compound, symmetry, case, functional, remark, result
elemental silicon-I, -, "Li_i–Pt_Si complex, charge 0, spin 1/2, about C1 symmetry, nucleus: Si with 3 Si at 2.35 to 2.38 Å, 1 Pt at 2.36 Å and 1 Li at 2.67 Å, 2.36 Å from the atom with the most spin", PBEsol on HSE06 geometries, the ground state is unsure, integrated spin magnetization in the atom's Voronoi volume 0.132 electrons
4H-carborundum, -, "Rh_i center, 4H polytype, charge +1, spin 1, about C3v symmetry, nucleus: Si with 4 C at 1.88 to 1.89 Å, 3.78 Å from the atom with the most spin, mean of 3 alike", DFT-HSE06, the ground state is unsure, integrated spin magnetization in the atom's Voronoi volume 0.018 electrons; l = 0 projected spin population in the atom's PAW sphere 0.003 electrons; spin-up minus spin-down p occupation in the atom's PAW sphere 0.004 electrons; d-orbital spin population in the atom's PAW sphere 0.004 electrons
beta-trisilicon tetranitride, P6_3/m, "Tc_Si center, charge 0, spin 1/2, about Cs symmetry, nucleus: Si with 4 N at 1.71 to 1.75 Å, 3.01 Å from the atom with the most spin, mean of 2 alike", r²SCAN on HSE06 geometries, -, integrated spin magnetization in the atom's Voronoi volume 0.003 electrons
monoclinic hafnium(IV) oxide, -, "W_Hf–C_O complex, charge -1, spin 1/2, on the O site with 4 Hf at a mean 2.20 Å, about C1 symmetry, nucleus: W with 1 C at 1.85 Å and 6 O at 2.00 to 2.71 Å, part of the defect and with the most spin", DFT-HSE06, -, integrated spin magnetization in the atom's Voronoi volume 0.827 electrons; l = 0 projected spin population in the atom's PAW sphere 0.044 electrons; spin-up minus spin-down p occupation in the atom's PAW sphere 0.002 electrons; d-orbital spin population in the atom's PAW sphere 0.795 electrons